Relaxed structures from a DFT study of Pd at the Σ3 (112)[1-10] symmetric tilt grain boundary in fcc Rh

They can include metastable forms and reference structures, such as a clean host or a free molecule. Learned potentials proposed many of the starting structures, and made any amorphous part.

A periodic cell (PdRh127), relaxed in r2SCAN with the first 24 atoms held:
128
Lattice="5.3749 6.5829 0 -5.3749 6.5829 0 0 0 25.2378" pbc="T T T"
Rh 0.672 1.58 0.533
Rh -2.016 8.163 0.533
Rh 0.672 8.163 0.533
Rh 3.359 8.163 0.533
Rh -3.359 6.036 1.347
Rh -0.672 6.036 1.347
Rh 2.016 6.036 1.347
Rh 4.703 6.036 1.347
Rh -2.016 3.812 1.971
Rh 0.672 3.812 1.971
Rh -2.016 10.395 1.971
Rh 0.672 10.395 1.971
Rh -4.703 7.104 23.267
Rh -2.016 7.104 23.267
Rh 0.672 7.104 23.267
Rh 3.359 7.104 23.267
Rh -0.672 2.744 23.891
Rh 2.016 2.744 23.891
Rh -0.672 9.327 23.891
Rh 2.016 9.327 23.891
Rh -2.016 4.871 24.705
Rh 0.672 4.871 24.705
Rh 3.359 4.871 24.705
Rh 0.672 11.454 24.705
Rh -0.672 1.645 2.815
Rh -3.359 8.228 2.814
Rh -0.672 8.227 2.815
Rh 2.015 8.228 2.814
Rh -4.704 6.021 3.642
Rh -2.017 6.021 3.647
Rh 0.673 6.021 3.646
Rh 3.359 6.021 3.642
Rh -0.673 3.832 4.334
Rh 2.014 3.833 4.334
Rh -0.673 10.416 4.334
Rh 2.014 10.415 4.334
Rh 0.671 1.647 5.147
Rh -2.016 8.23 5.147
Rh 0.671 8.23 5.147
Rh 3.359 8.229 5.147
Rh -3.361 6.039 5.949
Rh 2.013 6.038 5.949
Rh -0.674 6.041 5.953
Rh 4.701 6.04 5.953
Rh -2.016 3.836 6.664
Rh 0.672 3.836 6.664
Rh -2.015 10.418 6.663
Rh 0.671 10.418 6.663
Rh -0.673 1.644 7.471
Rh -3.361 8.227 7.468
Rh -0.673 8.231 7.472
Rh 2.014 8.227 7.468
Rh -4.697 6.04 8.267
Rh -2.015 6.04 8.28
Rh 0.671 6.039 8.28
Rh 3.352 6.04 8.266
Rh -0.674 3.852 8.971
Rh 2.019 3.853 8.976
Rh -0.674 10.434 8.974
Rh 2.008 10.436 8.976
Rh 0.677 1.661 9.796
Rh -2.017 8.224 9.802
Rh 0.67 8.224 9.802
Rh 3.35 8.244 9.796
Rh -3.342 6.059 10.646
Rh -0.674 6.059 10.647
Rh 1.995 6.058 10.646
Pd 4.701 6.063 10.696
Rh -2.018 3.838 11.27
Rh 0.67 3.839 11.27
Rh -2.029 10.397 11.282
Rh 0.681 10.397 11.281
Rh -0.675 1.744 12.104
Rh -3.366 8.29 12.086
Rh -0.674 8.287 12.089
Rh 2.017 8.29 12.086
Rh -3.364 4.985 13.155
Rh -0.675 4.984 13.156
Rh 2.014 4.985 13.155
Rh -0.676 11.535 13.174
Rh -4.71 7.109 13.959
Rh -2.019 7.111 13.961
Rh 0.671 7.111 13.961
Rh 3.362 7.109 13.959
Rh -0.674 2.755 14.602
Rh 2.01 2.751 14.593
Rh -0.675 9.329 14.604
Rh 2.016 9.334 14.593
Rh -2.018 4.924 15.438
Rh 0.669 4.923 15.438
Rh 3.355 4.921 15.443
Rh 0.671 11.504 15.443
Rh -3.362 7.13 16.26
Rh -0.674 7.131 16.26
Rh 2.014 7.13 16.26
Rh 4.701 7.13 16.263
Rh -2.017 2.736 16.958
Rh 0.67 2.736 16.958
Rh -2.019 9.317 16.96
Rh 0.671 9.317 16.96
Rh -3.361 4.925 17.771
Rh -0.674 4.924 17.771
Rh 2.013 4.925 17.771
Rh -0.674 11.507 17.771
Rh -4.704 7.117 18.572
Rh -2.017 7.117 18.571
Rh 0.671 7.117 18.571
Rh 3.358 7.117 18.572
Rh -0.674 2.737 19.287
Rh 2.013 2.738 19.288
Rh -0.674 9.32 19.287
Rh 2.014 9.32 19.288
Rh -2.016 4.93 20.091
Rh 0.671 4.93 20.091
Rh 3.358 4.93 20.09
Rh 0.671 11.513 20.09
Rh -3.36 7.119 20.902
Rh -0.673 7.119 20.902
Rh 2.015 7.119 20.902
Rh 4.702 7.119 20.902
Rh -2.016 2.724 21.596
Rh 0.671 2.724 21.596
Rh -2.016 9.307 21.596
Rh 0.671 9.307 21.596
Rh -3.359 4.934 22.423
Rh -0.672 4.934 22.424
Rh 2.015 4.934 22.423
Rh -0.672 11.517 22.423

A periodic cell (PdRh127), relaxed in r2SCAN with the first 24 atoms held:
128
Lattice="5.3749 6.5829 0 -5.3749 6.5829 0 0 0 25.2378" pbc="T T T"
Rh 0.672 1.58 0.533
Rh -2.016 8.163 0.533
Rh 0.672 8.163 0.533
Rh 3.359 8.163 0.533
Rh -3.359 6.036 1.347
Rh -0.672 6.036 1.347
Rh 2.016 6.036 1.347
Rh 4.703 6.036 1.347
Rh -2.016 3.812 1.971
Rh 0.672 3.812 1.971
Rh -2.016 10.395 1.971
Rh 0.672 10.395 1.971
Rh -4.703 7.104 23.267
Rh -2.016 7.104 23.267
Rh 0.672 7.104 23.267
Rh 3.359 7.104 23.267
Rh -0.672 2.744 23.891
Rh 2.016 2.744 23.891
Rh -0.672 9.327 23.891
Rh 2.016 9.327 23.891
Rh -2.016 4.871 24.705
Rh 0.672 4.871 24.705
Rh 3.359 4.871 24.705
Rh 0.672 11.454 24.705
Rh -0.672 1.646 2.812
Rh -3.36 8.228 2.815
Rh -0.672 8.229 2.815
Rh 2.016 8.228 2.815
Rh -4.704 6.023 3.642
Rh -2.016 6.022 3.642
Rh 0.672 6.022 3.642
Rh 3.36 6.023 3.642
Rh -0.673 3.832 4.332
Rh 2.014 3.834 4.333
Rh -0.673 10.416 4.333
Rh 2.014 10.417 4.333
Rh 0.672 1.646 5.15
Rh -2.016 8.229 5.146
Rh 0.671 8.229 5.146
Rh 3.358 8.229 5.15
Rh -3.362 6.039 5.95
Rh -0.673 6.039 5.949
Rh 2.015 6.039 5.95
Rh 4.701 6.038 5.95
Rh -2.015 3.836 6.659
Rh 0.672 3.836 6.659
Rh -2.015 10.419 6.662
Rh 0.671 10.419 6.662
Rh -0.673 1.65 7.468
Rh -3.361 8.227 7.468
Rh -0.673 8.229 7.466
Rh 2.015 8.227 7.468
Rh -4.705 6.042 8.28
Rh -2.016 6.042 8.276
Rh 0.672 6.042 8.275
Rh 3.36 6.042 8.28
Rh -0.673 3.857 8.972
Rh 2.013 3.852 8.967
Rh -0.673 10.435 8.975
Rh 2.015 10.436 8.967
Rh 0.667 1.647 9.8
Rh -2.03 8.23 9.784
Rh 0.683 8.23 9.784
Rh 3.36 8.23 9.8
Rh -0.673 6.04 10.612
Rh -3.357 6.063 10.649
Rh 2.011 6.063 10.649
Rh 4.701 6.06 10.648
Rh -2.017 3.836 11.273
Rh 0.67 3.836 11.272
Rh -2.03 10.435 11.257
Rh 0.683 10.435 11.257
Rh -0.674 1.709 12.088
Rh -3.384 8.292 12.086
Pd -0.674 8.291 12.105
Rh 2.035 8.292 12.086
Rh -3.362 4.992 13.155
Rh -0.675 5.001 13.154
Rh 2.011 4.992 13.155
Rh -0.675 11.564 13.153
Rh -4.708 7.117 13.966
Rh -2.033 7.116 13.989
Rh 0.686 7.116 13.989
Rh 3.361 7.117 13.966
Rh -0.674 2.762 14.595
Rh 2.012 2.759 14.591
Rh -0.674 9.337 14.631
Rh 2.014 9.342 14.59
Rh -2.019 4.926 15.438
Rh 0.67 4.925 15.438
Rh 3.357 4.928 15.438
Rh 0.67 11.511 15.438
Rh -3.364 7.135 16.268
Rh -0.673 7.135 16.267
Rh 2.017 7.135 16.267
Rh 4.701 7.136 16.264
Rh -2.017 2.742 16.959
Rh 0.67 2.742 16.959
Rh -2.018 9.325 16.963
Rh 0.671 9.325 16.963
Rh -3.361 4.929 17.772
Rh -0.674 4.928 17.773
Rh 2.014 4.929 17.772
Rh -0.674 11.513 17.771
Rh -4.704 7.12 18.574
Rh -2.017 7.12 18.575
Rh 0.672 7.12 18.576
Rh 3.359 7.12 18.574
Rh -0.673 2.74 19.288
Rh 2.014 2.741 19.287
Rh -0.673 9.324 19.289
Rh 2.014 9.324 19.287
Rh -2.016 4.932 20.091
Rh 0.671 4.932 20.091
Rh 3.359 4.934 20.091
Rh 0.671 11.516 20.091
Rh -3.36 7.122 20.903
Rh -0.672 7.121 20.903
Rh 2.015 7.122 20.903
Rh 4.703 7.121 20.906
Rh -2.015 2.726 21.597
Rh 0.671 2.726 21.597
Rh -2.016 9.309 21.595
Rh 0.672 9.31 21.596
Rh -3.359 4.934 22.424
Rh -0.672 4.935 22.424
Rh 2.015 4.934 22.424
Rh -0.672 11.517 22.424

A periodic cell (PdRh127), relaxed in r2SCAN with the first 24 atoms held:
128
Lattice="5.3749 6.5829 0 -5.3749 6.5829 0 0 0 25.2378" pbc="T T T"
Rh 0.672 1.58 0.533
Rh -2.016 8.163 0.533
Rh 0.672 8.163 0.533
Rh 3.359 8.163 0.533
Rh -3.359 6.036 1.347
Rh -0.672 6.036 1.347
Rh 2.016 6.036 1.347
Rh 4.703 6.036 1.347
Rh -2.016 3.812 1.971
Rh 0.672 3.812 1.971
Rh -2.016 10.395 1.971
Rh 0.672 10.395 1.971
Rh -4.703 7.104 23.267
Rh -2.016 7.104 23.267
Rh 0.672 7.104 23.267
Rh 3.359 7.104 23.267
Rh -0.672 2.744 23.891
Rh 2.016 2.744 23.891
Rh -0.672 9.327 23.891
Rh 2.016 9.327 23.891
Rh -2.016 4.871 24.705
Rh 0.672 4.871 24.705
Rh 3.359 4.871 24.705
Rh 0.672 11.454 24.705
Rh -0.672 1.643 2.815
Rh -3.36 8.227 2.814
Rh -0.672 8.227 2.814
Rh 2.017 8.227 2.814
Rh -4.704 6.021 3.644
Rh -2.016 6.021 3.642
Rh 0.672 6.02 3.642
Rh 3.36 6.021 3.645
Rh -0.673 3.834 4.334
Rh 2.014 3.832 4.335
Rh -0.673 10.415 4.334
Rh 2.015 10.415 4.335
Rh 0.67 1.645 5.148
Rh -2.016 8.227 5.145
Rh 0.671 8.227 5.145
Rh 3.36 8.227 5.148
Rh -0.673 6.037 5.95
Rh -3.361 6.038 5.952
Rh 2.014 6.038 5.952
Rh 4.701 6.034 5.959
Rh -2.029 10.413 6.649
Rh 0.684 10.413 6.649
Rh -2.014 3.834 6.663
Rh 0.67 3.834 6.663
Rh -0.673 1.642 7.471
Rh -3.357 8.228 7.472
Rh -0.673 8.209 7.46
Rh 2.01 8.228 7.472
Rh -2.013 6.038 8.282
Rh 0.669 6.038 8.282
Rh -4.692 6.054 8.279
Rh 3.347 6.054 8.278
Rh -0.674 3.849 8.978
Rh 1.986 3.851 8.977
Pd -0.674 10.429 8.977
Rh 2.042 10.434 8.977
Rh 0.667 1.642 9.808
Rh -2.026 8.209 9.812
Rh 0.678 8.209 9.812
Rh 3.359 8.225 9.808
Rh -3.361 6.058 10.648
Rh 2.014 6.057 10.647
Rh -0.673 6.056 10.655
Rh 4.701 6.067 10.665
Rh -2.017 3.831 11.28
Rh 0.669 3.83 11.28
Rh -2.026 10.421 11.287
Rh 0.679 10.421 11.288
Rh -0.674 1.705 12.09
Rh -3.361 8.289 12.091
Rh -0.674 8.292 12.086
Rh 2.012 8.289 12.091
Rh -3.361 4.995 13.157
Rh -0.675 4.996 13.156
Rh 2.011 4.995 13.157
Rh -0.675 11.579 13.154
Rh -4.705 7.124 13.968
Rh -2.017 7.122 13.965
Rh 0.67 7.122 13.965
Rh 3.358 7.124 13.968
Rh -0.674 2.765 14.592
Rh 2.014 2.764 14.595
Rh -0.674 9.347 14.594
Rh 2.013 9.347 14.595
Rh -2.017 4.933 15.438
Rh 0.669 4.933 15.438
Rh 3.357 4.933 15.438
Rh 0.669 11.516 15.438
Rh -3.361 7.14 16.263
Rh -0.674 7.14 16.264
Rh 2.014 7.14 16.263
Rh 4.701 7.14 16.264
Rh -2.017 2.745 16.957
Rh 0.67 2.745 16.957
Rh -2.017 9.327 16.957
Rh 0.67 9.327 16.957
Rh -3.361 4.933 17.77
Rh -0.674 4.933 17.771
Rh 2.014 4.933 17.77
Rh -0.674 11.515 17.77
Rh -4.704 7.124 18.573
Rh -2.016 7.124 18.573
Rh 0.671 7.124 18.573
Rh 3.358 7.124 18.573
Rh -0.674 2.744 19.286
Rh 2.014 2.744 19.286
Rh -0.673 9.327 19.286
Rh 2.014 9.327 19.286
Rh -2.016 4.935 20.09
Rh 0.671 4.935 20.09
Rh 3.358 4.935 20.09
Rh 0.671 11.518 20.09
Rh -3.36 7.123 20.903
Rh -0.673 7.123 20.903
Rh 2.015 7.123 20.903
Rh 4.702 7.123 20.903
Rh -2.016 2.728 21.595
Rh 0.671 2.728 21.595
Rh -2.016 9.31 21.595
Rh 0.671 9.31 21.595
Rh -3.36 4.935 22.423
Rh -0.672 4.935 22.424
Rh 2.015 4.935 22.423
Rh -0.672 11.518 22.423

A periodic cell (PdRh127), relaxed in r2SCAN with the first 24 atoms held:
128
Lattice="5.3749 6.5829 0 -5.3749 6.5829 0 0 0 25.2378" pbc="T T T"
Rh 0.672 1.58 0.533
Rh -2.016 8.163 0.533
Rh 0.672 8.163 0.533
Rh 3.359 8.163 0.533
Rh -3.359 6.036 1.347
Rh -0.672 6.036 1.347
Rh 2.016 6.036 1.347
Rh 4.703 6.036 1.347
Rh -2.016 3.812 1.971
Rh 0.672 3.812 1.971
Rh -2.016 10.395 1.971
Rh 0.672 10.395 1.971
Rh -4.703 7.104 23.267
Rh -2.016 7.104 23.267
Rh 0.672 7.104 23.267
Rh 3.359 7.104 23.267
Rh -0.672 2.744 23.891
Rh 2.016 2.744 23.891
Rh -0.672 9.327 23.891
Rh 2.016 9.327 23.891
Rh -2.016 4.871 24.705
Rh 0.672 4.871 24.705
Rh 3.359 4.871 24.705
Rh 0.672 11.454 24.705
Rh -0.671 1.645 2.817
Rh -3.359 8.228 2.814
Rh -0.672 8.228 2.814
Rh 2.015 8.228 2.817
Rh -4.704 6.02 3.642
Rh -2.016 6.02 3.643
Rh 0.673 6.021 3.642
Rh 3.359 6.019 3.642
Rh -0.673 3.833 4.334
Rh 2.015 3.833 4.336
Rh -0.674 10.416 4.336
Rh 2.014 10.415 4.334
Rh 0.671 1.645 5.147
Rh -2.016 8.229 5.146
Rh 0.672 8.228 5.148
Rh 3.359 8.231 5.148
Rh -3.361 6.037 5.948
Rh -0.673 6.037 5.948
Rh 2.015 6.037 5.951
Rh 4.7 6.037 5.951
Rh -2.015 3.836 6.667
Rh 0.672 3.834 6.665
Rh -2.015 10.416 6.671
Rh 0.672 10.417 6.665
Rh -0.674 1.643 7.467
Rh -3.373 8.225 7.452
Rh -0.66 8.225 7.452
Rh 2.016 8.226 7.467
Rh -4.699 6.04 8.284
Rh -2.016 6.017 8.267
Rh 0.667 6.04 8.284
Rh 3.359 6.039 8.283
Rh -0.673 3.848 8.978
Rh 2.006 3.865 8.974
Rh -0.665 10.447 8.974
Rh 2.015 10.431 8.979
Rh 0.648 1.639 9.805
Pd -2.017 8.221 9.784
Rh 0.693 8.222 9.805
Rh 3.358 8.224 9.805
Rh -3.374 6.041 10.656
Rh -0.66 6.041 10.655
Rh 2.017 6.054 10.653
Rh 4.698 6.054 10.653
Rh -2.017 3.831 11.278
Rh 0.674 3.828 11.278
Rh -2.016 10.411 11.296
Rh 0.667 10.411 11.278
Rh -0.675 1.704 12.092
Rh -3.369 8.281 12.091
Rh -0.666 8.281 12.091
Rh 2.015 8.287 12.092
Rh -3.361 4.998 13.157
Rh -0.675 4.998 13.157
Rh 2.012 5.002 13.159
Rh -0.674 11.585 13.159
Rh -4.701 7.128 13.971
Rh -2.016 7.127 13.967
Rh 0.668 7.128 13.971
Rh 3.358 7.127 13.971
Rh -0.673 2.767 14.597
Rh 2.015 2.77 14.595
Rh -0.674 9.353 14.595
Rh 2.014 9.35 14.597
Rh -2.017 4.936 15.438
Rh 0.671 4.938 15.438
Rh 3.358 4.938 15.441
Rh 0.669 11.521 15.438
Rh -3.361 7.144 16.267
Rh -0.673 7.144 16.267
Rh 2.015 7.144 16.267
Rh 4.702 7.144 16.267
Rh -2.017 2.748 16.958
Rh 0.67 2.749 16.959
Rh -2.017 9.331 16.956
Rh 0.671 9.332 16.959
Rh -3.36 4.936 17.771
Rh -0.673 4.936 17.771
Rh 2.014 4.936 17.771
Rh -0.673 11.519 17.771
Rh -4.703 7.127 18.575
Rh -2.016 7.126 18.575
Rh 0.671 7.127 18.575
Rh 3.359 7.127 18.576
Rh -0.673 2.747 19.287
Rh 2.015 2.747 19.287
Rh -0.674 9.33 19.287
Rh 2.014 9.33 19.287
Rh -2.016 4.937 20.091
Rh 0.672 4.937 20.091
Rh 3.359 4.937 20.091
Rh 0.671 11.52 20.091
Rh -3.36 7.125 20.904
Rh -0.672 7.125 20.904
Rh 2.015 7.125 20.904
Rh 4.703 7.125 20.904
Rh -2.016 2.729 21.595
Rh 0.672 2.729 21.595
Rh -2.016 9.312 21.596
Rh 0.672 9.312 21.595
Rh -3.359 4.936 22.424
Rh -0.672 4.936 22.424
Rh 2.016 4.936 22.423
Rh -0.672 11.519 22.424

A periodic cell (PdRh127), relaxed in r2SCAN with the first 24 atoms held:
128
Lattice="5.3749 6.5829 0 -5.3749 6.5829 0 0 0 25.2378" pbc="T T T"
Rh 0.672 1.58 0.533
Rh -2.016 8.163 0.533
Rh 0.672 8.163 0.533
Rh 3.359 8.163 0.533
Rh -3.359 6.036 1.347
Rh -0.672 6.036 1.347
Rh 2.016 6.036 1.347
Rh 4.703 6.036 1.347
Rh -2.016 3.812 1.971
Rh 0.672 3.812 1.971
Rh -2.016 10.395 1.971
Rh 0.672 10.395 1.971
Rh -4.703 7.104 23.267
Rh -2.016 7.104 23.267
Rh 0.672 7.104 23.267
Rh 3.359 7.104 23.267
Rh -0.672 2.744 23.891
Rh 2.016 2.744 23.891
Rh -0.672 9.327 23.891
Rh 2.016 9.327 23.891
Rh -2.016 4.871 24.705
Rh 0.672 4.871 24.705
Rh 3.359 4.871 24.705
Rh 0.672 11.454 24.705
Rh -0.672 1.644 2.815
Rh -3.359 8.226 2.815
Rh -0.672 8.226 2.815
Rh 2.016 8.227 2.815
Rh -4.704 6.019 3.643
Rh -2.015 6.017 3.642
Rh 0.672 6.018 3.643
Rh 3.359 6.017 3.643
Rh -0.671 3.829 4.338
Rh 2.015 3.829 4.335
Rh -0.673 10.412 4.335
Rh 2.013 10.412 4.338
Rh 0.67 1.641 5.148
Rh -2.016 8.224 5.148
Rh 0.672 8.224 5.148
Rh 3.359 8.223 5.147
Rh -3.362 6.033 5.949
Rh -0.673 6.032 5.949
Rh 2.015 6.033 5.954
Rh 4.7 6.033 5.954
Rh -2.016 3.831 6.667
Rh 0.671 3.829 6.667
Rh -2.016 10.412 6.667
Rh 0.672 10.412 6.666
Rh -0.675 1.637 7.468
Rh -3.361 8.219 7.468
Rh -0.673 8.219 7.467
Rh 2.016 8.22 7.468
Rh -4.704 6.033 8.283
Rh -2.015 6.029 8.277
Rh 0.672 6.033 8.283
Rh 3.359 6.027 8.291
Rh -0.675 3.843 8.974
Rh 2.001 3.837 8.964
Rh -0.66 10.42 8.964
Rh 2.015 10.426 8.974
Rh 0.673 1.638 9.806
Rh -2.017 8.195 9.787
Rh 0.667 8.221 9.806
Rh 3.357 8.221 9.804
Rh -3.359 6.052 10.648
Rh -0.675 6.052 10.649
Rh 2.003 6.066 10.642
Rh 4.712 6.067 10.642
Rh -2.017 3.831 11.278
Rh 0.646 3.827 11.279
Pd -2.017 10.421 11.281
Rh 0.693 10.411 11.279
Rh -0.676 1.703 12.091
Rh -3.373 8.274 12.086
Rh -0.663 8.275 12.087
Rh 2.015 8.286 12.091
Rh -3.359 5.01 13.156
Rh -0.679 5.009 13.156
Rh 1.992 5.023 13.161
Rh -0.655 11.605 13.161
Rh -4.702 7.134 13.973
Rh -2.017 7.138 13.969
Rh 0.667 7.134 13.973
Rh 3.358 7.131 13.969
Rh -0.674 2.776 14.591
Rh 2.012 2.777 14.585
Rh -0.673 9.36 14.586
Rh 2.014 9.359 14.592
Rh -2.018 4.944 15.44
Rh 0.668 4.942 15.441
Rh 3.357 4.943 15.43
Rh 0.672 11.525 15.441
Rh 2.013 7.15 16.265
Rh 4.701 7.15 16.265
Rh -3.36 7.151 16.268
Rh -0.675 7.151 16.268
Rh -2.017 2.753 16.957
Rh 0.67 2.753 16.957
Rh -2.017 9.338 16.954
Rh 0.67 9.336 16.957
Rh -3.361 4.941 17.77
Rh -0.673 4.941 17.77
Rh 2.014 4.941 17.769
Rh -0.674 11.523 17.769
Rh -4.704 7.131 18.575
Rh -2.016 7.13 18.576
Rh 0.672 7.131 18.575
Rh 3.358 7.13 18.576
Rh -0.674 2.75 19.286
Rh 2.014 2.75 19.285
Rh -0.674 9.333 19.285
Rh 2.014 9.333 19.286
Rh -2.016 4.94 20.092
Rh 0.671 4.94 20.09
Rh 3.359 4.94 20.089
Rh 0.671 11.523 20.09
Rh -3.36 7.127 20.904
Rh -0.673 7.127 20.904
Rh 2.014 7.127 20.903
Rh 4.703 7.127 20.903
Rh -2.016 2.731 21.595
Rh 0.672 2.731 21.595
Rh -2.016 9.314 21.594
Rh 0.671 9.314 21.595
Rh -3.36 4.937 22.423
Rh -0.672 4.937 22.424
Rh 2.016 4.937 22.423
Rh -0.672 11.52 22.423

A slab (PdRh127), relaxed in r2SCAN with the first 24 atoms held:
128
Lattice="5.3749 6.5829 0 -5.3749 6.5829 0 0 0 36.99" pbc="T T F"
Rh -4.706 7.118 16.522
Rh -2.018 7.118 16.522
Rh 0.669 7.118 16.522
Rh 3.356 7.118 16.522
Rh -0.675 2.756 17.149
Rh 2.013 2.756 17.149
Rh -0.675 9.339 17.149
Rh 2.013 9.339 17.149
Rh -2.019 4.884 17.958
Rh 0.669 4.884 17.958
Rh 3.357 4.884 17.958
Rh 0.669 11.467 17.958
Rh 0.669 1.593 19.028
Rh -2.018 8.175 19.028
Rh 0.669 8.175 19.028
Rh 3.356 8.175 19.028
Rh -3.362 6.047 19.837
Rh -0.675 6.047 19.837
Rh 2.013 6.048 19.837
Rh 4.7 6.047 19.837
Rh -2.019 3.826 20.464
Rh 0.669 3.826 20.464
Rh -2.018 10.409 20.464
Rh 0.669 10.409 20.464
Rh -3.363 5.001 6.496
Rh -0.676 5.001 6.496
Rh 2.012 5.001 6.496
Rh -0.676 11.584 6.496
Rh -4.708 7.143 7.215
Rh -2.021 7.143 7.215
Rh 0.667 7.143 7.215
Rh 3.354 7.143 7.215
Rh -0.676 2.734 7.86
Rh 2.011 2.734 7.86
Rh -0.676 9.316 7.859
Rh 2.011 9.316 7.86
Rh -2.02 4.938 8.713
Rh 0.668 4.938 8.713
Rh 3.355 4.938 8.713
Rh 0.668 11.521 8.713
Rh -3.364 7.161 9.508
Rh -0.676 7.161 9.508
Rh 2.011 7.161 9.508
Rh 4.698 7.161 9.508
Rh -2.019 2.759 10.219
Rh 0.668 2.759 10.219
Rh -2.019 9.342 10.219
Rh 0.668 9.342 10.219
Rh -3.362 4.941 11.011
Rh -0.675 4.941 11.011
Rh 2.012 4.941 11.011
Rh -0.675 11.524 11.011
Rh -4.706 7.133 11.807
Rh -2.019 7.133 11.807
Rh 0.669 7.133 11.807
Rh 3.356 7.133 11.807
Rh -0.675 2.756 12.542
Rh 2.013 2.756 12.542
Rh -0.675 9.339 12.542
Rh 2.013 9.339 12.542
Rh -2.019 4.952 13.348
Rh 0.668 4.952 13.348
Rh 3.356 4.952 13.348
Rh 0.668 11.535 13.348
Rh -3.362 7.139 14.148
Rh -0.675 7.139 14.148
Rh 2.012 7.139 14.148
Rh 4.7 7.139 14.148
Rh -2.019 2.741 14.848
Rh 0.669 2.741 14.848
Rh -2.019 9.324 14.848
Rh 0.669 9.324 14.848
Rh -3.362 4.95 15.678
Rh -0.675 4.951 15.678
Rh 2.013 4.95 15.678
Rh -0.675 11.533 15.678
Rh -0.675 1.659 21.309
Rh -3.363 8.242 21.308
Rh -0.675 8.242 21.308
Rh 2.013 8.242 21.308
Rh -4.707 6.033 22.137
Rh -2.019 6.032 22.137
Rh 0.669 6.032 22.137
Rh 3.357 6.033 22.137
Rh -0.675 3.846 22.837
Rh 2.013 3.848 22.837
Rh -0.675 10.43 22.837
Rh 2.012 10.431 22.838
Rh 0.672 1.66 23.643
Rh -2.017 8.243 23.639
Rh 0.667 8.243 23.639
Rh 3.353 8.243 23.643
Rh -3.363 6.046 24.441
Rh -0.674 6.048 24.442
Rh 2.014 6.046 24.441
Rh 4.7 6.046 24.442
Rh -2.02 3.842 25.176
Rh 0.67 3.842 25.177
Rh -2.017 10.424 25.179
Rh 0.667 10.424 25.179
Rh -0.675 1.654 25.977
Rh -3.362 8.232 25.975
Rh -0.675 8.233 25.98
Rh 2.012 8.232 25.975
Rh -4.71 6.051 26.763
Rh -2.021 6.05 26.76
Rh 0.671 6.051 26.761
Rh 3.359 6.051 26.763
Rh -0.676 3.871 27.473
Rh 2.016 3.869 27.477
Rh -0.676 10.447 27.491
Rh 2.007 10.451 27.477
Rh 0.671 1.65 28.268
Rh -2.02 8.223 28.274
Rh 0.669 8.224 28.274
Rh 3.352 8.233 28.269
Rh -3.363 6.03 29.119
Rh -0.676 6.01 29.089
Rh 2.01 6.03 29.119
Rh 4.698 6.021 29.13
Rh -2.021 3.857 29.768
Rh 0.667 3.857 29.768
Rh -2.034 10.445 29.769
Rh 0.682 10.445 29.769
Rh -0.675 1.717 30.483
Rh -3.407 8.293 30.491
Rh 2.055 8.293 30.491
Pd -0.676 8.248 30.602
